Simulation summary

Co5B16 (Pmma, No. 51), calculated at 300 K
functional: r2SCAN
frequency below which heat is carried in 100 nm grains (50%): 142 cm-1
frequency below which heat is carried in 100 nm grains (90%): 417 cm-1

half-Heusler ZrCoSb, calculated at 300 K
functional: r2SCAN
frequency below which heat is carried in 100 nm grains (50%): 127 cm-1
frequency below which heat is carried in 100 nm grains (90%): 194 cm-1

NiHfCl6 (P-31c, No. 163), calculated at 600 K
functional: r2SCAN+U+rVV10
frequency below which heat is carried in 100 nm grains (50%): 39 cm-1
frequency below which heat is carried in 100 nm grains (90%): 76 cm-1

Sr3(BO3)As (P63/mmc, No. 194), calculated at 600 K
functional: r2SCAN
frequency below which heat is carried in 100 nm grains (50%): 61 cm-1
frequency below which heat is carried in 100 nm grains (90%): 211 cm-1

VO2 (C2/c, No. 15), calculated at 600 K
functional: r2SCAN+U
frequency below which heat is carried in 100 nm grains (50%): 112 cm-1
frequency below which heat is carried in 100 nm grains (90%): 310 cm-1

Co2InSnO6 (R3, No. 146), calculated at 600 K
functional: r2SCAN+U
frequency below which heat is carried in 100 nm grains (50%): 84 cm-1
frequency below which heat is carried in 100 nm grains (90%): 171 cm-1

Ba4AlSbO8 (Cmmm, No. 65), calculated at 300 K
functional: r2SCAN
frequency below which heat is carried in 100 nm grains (50%): 68 cm-1
frequency below which heat is carried in 100 nm grains (90%): 336 cm-1

YOF (Pnma, No. 62), calculated at 300 K
functional: r2SCAN
frequency below which heat is carried in 100 nm grains (50%): 116 cm-1
frequency below which heat is carried in 100 nm grains (90%): 402 cm-1